Simulation summary

At the MACE-MPA-0 (machine-learned potential) level, BaPbO2 (space group P4/mmm, tetragonal) shows a formation energy from the elements of -1.8 eV atom⁻¹.